Simulation summary

compound & symmetry & system & theory & result & experiment \\
\hline
tetragonal LaPdCuGa$_2$ & P4/nmm, no. 129 & - & r2SCAN & density ρ 7.81 g/cc; decomposition energy ΔE$_d$ (compound minus competing phases) 17 meV atom⁻¹; cohesive energy (E$_{coh}$) 4.19 eV/atom; DOS(E$_F$) 0.66 per eV per atom & - \\
monoclinic Hf$_2$ZrO & Cc, no. 9 & - & r2SCAN & density ρ 11.06 g/cc; decomposition energy ΔE$_d$ (compound minus competing phases) 6 meV atom⁻¹; cohesive energy (E$_{coh}$) 6.79 eV/atom; DOS(E$_F$) 0.27 per eV per atom & - \\
Y3Ni3Ga8 & Immm & - & PBEsol & density ρ 7.16 g/cc; DOS(E$_F$) 0.44 per eV per atom & - \\
ScCoSi3 & Cmmm & - & r2SCAN & density ρ 4.15 g/cc; decomposition energy ΔE$_d$ (compound minus competing phases) 19 meV atom⁻¹; cohesive energy (E$_{coh}$) 5.12 eV/atom; DOS(E$_F$) 0.42 per eV per atom & - \\
monoclinic SrMg$_3$GeN$_4$ & Cm, no. 8 & - & r2SCAN & density ρ 4.07 g/cc; decomposition energy ΔE$_d$ (compound minus competing phases) 66 meV atom⁻¹; cohesive energy (E$_{coh}$) 4.16 eV/atom & - \\
BiSbTe2 & P3m1 & - & optB86b-vdW & density ρ 7.13 g/cc; decomposition energy ΔE$_d$ (compound minus competing phases) 46 meV atom⁻¹; DOS(E$_F$) 0.01 per eV per atom & - \\
tetragonal Li$_4$WO$_5$ & I4, no. 79 & - & r2SCAN & density ρ 5.49 g/cc; decomposition energy ΔE$_d$ (compound minus competing phases) 31 meV atom⁻¹; cohesive energy (E$_{coh}$) 5.20 eV/atom & - \\
CaSc2O & P63/mmc & no spin & r2SCAN & density ρ 3.01 g/cc; cohesive energy (E$_{coh}$) 4.63 eV/atom; DOS(E$_F$) 0.554 per eV per atom & - \\
rhombohedral YMoF$_6$ & R$\bar{3}$, no. 148 & - & r2SCAN & density ρ 3.41 g/cc; decomposition energy ΔE$_d$ (compound minus competing phases) 57 meV atom⁻¹; cohesive energy (E$_{coh}$) 5.36 eV/atom & - \\
tetragonal Ti$_4$AlGe$_6$Si & I$\bar{4}$m2, no. 119 & - & r2SCAN & density ρ 6.02 g/cc; decomposition energy ΔE$_d$ (compound minus competing phases) 19 meV atom⁻¹; cohesive energy (E$_{coh}$) 4.65 eV/atom; DOS(E$_F$) 0.22 per eV per atom & - \\
cubic LiPd$_2$Bi & Fm$\bar{3}$m, no. 225 & - & r2SCAN+rVV10 & density ρ 10.55 g/cc; decomposition energy ΔE$_d$ (compound minus competing phases) -4 meV atom⁻¹; cohesive energy (E$_{coh}$) 3.68 eV/atom; DOS(E$_F$) 0.41 per eV per atom & - \\
monoclinic Ca$_6$Co$_3$FeO$_{12}$ & C2, no. 5 & - & r2SCAN+U & density ρ 4.48 g/cc; decomposition energy ΔE$_d$ (compound minus competing phases) 11 meV atom⁻¹ & - \\
monoclinic GeAsSe & C2/m, no. 12 & - & r2SCAN+rVV10 & density ρ 5.04 g/cc; decomposition energy ΔE$_d$ (compound minus competing phases) 59 meV atom⁻¹; cohesive energy (E$_{coh}$) 3.42 eV/atom & GeAsSe (Pnna): density 5.03 g/cm³ (X-ray density, X-ray diffraction) \\
tetragonal CuIn$_3$P$_2$S$_2$ & P$\bar{4}$m2, no. 115 & - & r2SCAN+rVV10 & density ρ 4.78 g/cc; decomposition energy ΔE$_d$ (compound minus competing phases) 15 meV atom⁻¹; cohesive energy (E$_{coh}$) 3.64 eV/atom & - \\
orthorhombic MgCd$_2$S$_3$ & Cmc2$_1$, no. 36 & - & r2SCAN+rVV10 & density ρ 3.96 g/cc; decomposition energy ΔE$_d$ (compound minus competing phases) 17 meV atom⁻¹; cohesive energy (E$_{coh}$) 3.36 eV/atom & - \\
MnVO4 & Imma & - & r2SCAN+U & density ρ 4.46 g/cc; decomposition energy ΔE$_d$ (compound minus competing phases) 5 meV atom⁻¹ & - \\
hexagonal HfTa$_2$B$_6$ & P6/mmm, no. 191 & - & r2SCAN & density ρ 11.95 g/cc; decomposition energy ΔE$_d$ (compound minus competing phases) 35 meV atom⁻¹; DOS(E$_F$) 0.21 per eV per atom & - \\
Sc3SnB & Pm-3m & - & r2SCAN & density ρ 4.37 g/cc; decomposition energy ΔE$_d$ (compound minus competing phases) -12 meV atom⁻¹; cohesive energy (E$_{coh}$) 4.98 eV/atom; DOS(E$_F$) 0.24 per eV per atom & - \\
monoclinic AcBi$_3$S$_6$ & P2$_1$/m, no. 11 & - & r2SCAN+rVV10 & density ρ 6.84 g/cc; decomposition energy ΔE$_d$ (compound minus competing phases) 18 meV atom⁻¹; cohesive energy (E$_{coh}$) 3.96 eV/atom & - \\
orthorhombic KCu$_2$VS$_4$ & Ama2, no. 40 & - & r2SCAN & density ρ 3.24 g/cc; decomposition energy ΔE$_d$ (compound minus competing phases) -4 meV atom⁻¹; cohesive energy (E$_{coh}$) 4.11 eV/atom & - \\
monoclinic SbS$_2$ & P2$_1$, no. 4 & - & r2SCAN+rVV10 & density ρ 4.28 g/cc; decomposition energy ΔE$_d$ (compound minus competing phases) 21 meV atom⁻¹; cohesive energy (E$_{coh}$) 3.23 eV/atom & - \\
DyFe5Al7 & No. 44 & - & r2SCAN & density ρ 5.57 g/cc; decomposition energy ΔE$_d$ (compound minus competing phases) -4 meV atom⁻¹; DOS(E$_F$) 0.38 per eV per atom & - \\
cubic spinel Zn$_2$GeO$_4$ & - & - & r2SCAN & density ρ 6.15 g/cc; decomposition energy ΔE$_d$ (compound minus competing phases) 44 meV atom⁻¹; cohesive energy (E$_{coh}$) 4.31 eV/atom & Zn2GeO4 (hexagonal, R-3): density 4.82 g/cm³ \\
tetragonal Sr$_3$Cr$_2$O$_6$ & I4/mmm, no. 139 & - & r2SCAN+U & density ρ 5.11 g/cc; decomposition energy ΔE$_d$ (compound minus competing phases) 40 meV atom⁻¹ & - \\
YMnO3 & P63cm & - & PBEsol & density ρ 5.28 g/cc; decomposition energy ΔE$_d$ (compound minus competing phases) 1 meV atom⁻¹ & density 5.14 g/cm³ (hexagonal, single crystal) \\
InGeSe & R-3m & - & r2SCAN+rVV10 & density ρ 5.41 g/cc; decomposition energy ΔE$_d$ (compound minus competing phases) 6 meV atom⁻¹; cohesive energy (E$_{coh}$) 3.57 eV/atom & - \\
scheelite-type ScVO4 & I41/a & - & r2SCAN & density ρ 4.25 g/cc; decomposition energy ΔE$_d$ (compound minus competing phases) 24 meV atom⁻¹; cohesive energy (E$_{coh}$) 6.46 eV/atom & ScVO4 (I41/amd): density 3600 kg/m³ \\
monoclinic SrV$_4$O$_8$ & P2$_1$/c, no. 14 & - & r2SCAN+U & density ρ 4.76 g/cc; decomposition energy ΔE$_d$ (compound minus competing phases) 44 meV atom⁻¹ & - \\
hexagonal BaAg$_2$Al$_3$ & P6/mmm, no. 191 & - & r2SCAN & density ρ 5.57 g/cc; decomposition energy ΔE$_d$ (compound minus competing phases) 32 meV atom⁻¹; DOS(E$_F$) 0.32 per eV per atom & - \\
tetragonal Cu$_2$InGaTe$_4$ & I$\bar{4}$, no. 82 & - & r2SCAN+rVV10 & density ρ 6.02 g/cc; decomposition energy ΔE$_d$ (compound minus competing phases) 4 meV atom⁻¹; cohesive energy (E$_{coh}$) 3.32 eV/atom & - \\
alpha-quartz SiO$_2$ & - & - & r2SCAN & density ρ 2.63 g/cc; decomposition energy ΔE$_d$ (compound minus competing phases) -390 meV atom⁻¹; cohesive energy (E$_{coh}$) 6.47 eV/atom & density 2.65 g/cm³ (β-quartz (low-temperature, trigonal), 298 K), cohesive energy 1851 kJ/mol (quartz, 0 K) \\
trigonal Sc$_9$Ga$_3$O$_2$ & P$\bar{3}$m1, no. 164 & - & r2SCAN & density ρ 4.31 g/cc; decomposition energy ΔE$_d$ (compound minus competing phases) 23 meV atom⁻¹; cohesive energy (E$_{coh}$) 4.87 eV/atom; DOS(E$_F$) 0.51 per eV per atom & - \\